Calculated properties

According to DFT-PBEsol, Ni substituting for Pt in BaMgPt2In [I-4m2] (10% Ni) has a DOS within ~0.4 eV of EF of 0.489 states/eV per atom.
According to PET-OMAD-S (machine-learned potential), VZrSb [I4/mmm] has a lowest q = 0 optical phonon frequency ν_opt (minus sign if imaginary) of 64.49 cm⁻¹.
At the r2SCAN+D3(BJ) level, ZnAg3Y4 [P4/mmm] shows a computed Eg of 0.00 eV.
According to DFT-PBEsol, the Zr2Te(1 0 0) surface [C2/m] (22.8-Å-thick slab) has a vacuum work function of 4.05 eV.
At the DFT (LDA) level, the Al2GaCuRh2Hf3(0 1 0) surface [Amm2] (18.5-Å-thick slab) (remark: doubtful: it includes the strain energy of another functional's geometry) shows a surface energy σ of 2.60 J/m².
According to SevenNet-0 (machine-learned potential), a neutral Ge-on-S antisite (site 3 of 3) in a sheet of InGeS3 (30-atom cell, from the pure elements) has a formation energy of 1.16 eV.
At the DFT-r2SCAN level, a C dopant on a N site (CN) (next to 5 In and 1 Sc) in ordered Sc0.5In0.5N [Pmma] (1-in-16 replacement) shows an energy of substitution of 3.30 eV.
According to r2SCAN+rVV10, Zn5Ag2Ni [I4/mmm] has a DOS within ~0.4 eV of EF of 0.259 states/eV per atom.